orthorhombic nickel silicide (Ni2Si) [Pnma, #62], iron-for-silicon substitution (FeSi) by r2SCAN meta-GGA -> Bader charge of Fe 0.53 e, magnetic moment of Fe 3.09 μB, relaxation volume 1.4 Å³, shortest Fe-Ni distance 2.36 Å, shortest Fe-Si distance 2.94 Å
RhSi [Pnma], Fe on Si's site by r2SCAN meta-GGA -> Bader charge of Fe 0.72 e, magnetic moment of Fe 3.46 μB, relaxation volume 2.3 Å³, shortest Fe-Rh distance 2.48 Å, shortest Fe-Si distance 2.65 Å